Computed values

According to HSE06 hybrid DFT, P₂PbZn in I4̄2d has a computed band gap of 0.57 eV. According to SevenNet-0 (machine-learned potential), Ca₃F₃P in P2₁/m has a lowest optical phonon at the zone centre (negative if imaginary) of -64.82 cm⁻¹. At the BLYP level, AlTi₇ in P4/mmm (remark: doubtful: the average over energy may be far from the value at the Fermi level itself, and can even change the other way) shows a density of states within about 0.2 eV of the Fermi level of 1.356 states/eV per atom. At the HSE06+D3(BJ) level, Pt₂S₂Se₄Zr in P3m1 (remark: without LO-TO splitting) shows a highest zone-center phonon frequency of 340 cm-1. At the DFT (PBEsol) level, ZrHfNiSi3 in Amm2 shows a volume of 15.8 Å³/atom. According to PET-MAD-S 1.6 (machine-learned potential), BrCsI₃PbRb in Imm2 has a highest zone-centre vibration of the computed cell of 109.5 cm⁻¹. According to HISS+SOC, CsH₆InLiRb in P3m1 ((0001) biaxial strain, ε = +1.6%) has a computed smallest direct gap of 3.005 eV. At the r2SCAN+SOC level, Ir₂ZnZr in P4/mmm ((110) biaxial strain, ε = -0.75%) shows a volume of 15.4 Å³/atom. At the r2SCAN meta-GGA level, FrLuSe2 in R-3m (+1.6% biaxial strain in the (10-10) plane, other dimensions held) shows a lowest optical phonon at the zone centre (negative if imaginary) of 39.52 cm⁻¹, a mean electronic relative permittivity of 5.209 and a long-wavelength refractive index (mean over directions) of 2.282. According to r2SCAN+SOC, V2IrC in R-3m has a density of states within about 0.2 eV of the Fermi level of 0.678 states/eV per atom and a mean Fermi velocity of 3.462 10⁵ m/s. According to r2SCAN meta-GGA, La₃S₆Y in P3m1 has a lowest optical phonon at the zone centre (negative if imaginary) of 53.60 cm⁻¹, a mean electronic relative permittivity of 6.256, a long-wavelength refractive index (mean over directions) of 2.501 and a birefringence (extraordinary less ordinary index) of -0.040. At the r2SCAN meta-GGA level, Y2PdAg in P4/mmm (-1% biaxial strain in the (110) plane) (remark: doubtful) shows a density of states within about 0.2 eV of the Fermi level of 0.722 states/eV per atom and a mean Fermi velocity of 5.191 10⁵ m/s. At the rVV10 level, Ag₂Br₆Ru in R3̄ shows a formation energy of -0.58 eV/atom. According to r2SCAN meta-GGA, LaLiSTe in R3̄m (remark: without LO-TO splitting) has a highest zone-center phonon frequency of 312 cm-1. According to r2SCAN+D3(BJ), MoNbSSe₃ in P3m1 (remark: without LO-TO splitting) has a highest zone-center phonon frequency of 421 cm-1. According to vdW-DF-cx, AgO₂Sc in P6₃/mmc ((0001) biaxial strain, ε = -0.5%) has a computed smallest direct gap of 2.527 eV. According to r2SCAN meta-GGA, BiBr₆Li₂Na in R3̄ has a formation energy of -1.50 eV/atom. According to DFT (PBEsol), AlGaNi₄Sb₂Zr₄ in I4̄ has a volume of 17.7 Å³/atom. At the PBEsol+D3(BJ) level, InGaAl4As6 in P3m1 (remark: doubtful: it includes the strain energy of another functional's geometry) shows a formation energy of -0.31 eV/atom. At the CHGNet 0.3.0+D3(BJ) (machine-learned potential) level, S₅Se₃W₄ in P3m1 (pressurized to 0.5 GPa) (remark: without LO-TO splitting) shows a highest zone-center phonon frequency of 428 cm-1. At the DFT (PBEsol) level, CdS₃SeZn₃ in R3m ([0001], [112̄0] shear strain component = +4.5%) shows an energy relative to the unstrained cell of 3.035 meV/atom and a shear stress of 1.016 GPa. At the rVV10 level, Te2Se in P63mc (+2% uniaxial strain along [1-100]) shows a volume of 31.6 Å³/atom. According to evGW@r2SCAN, HgMgS₂ in C2/m has a computed band gap of 3.42 eV. At the SevenNet-0+D3(BJ) (machine-learned potential) level, CaO₆Pd₂Sr in Amm2 (remark: doubtful: it relaxed to a cell whose proportions differ from the given one's by over 8%) shows a volume of 11.8 Å³/atom.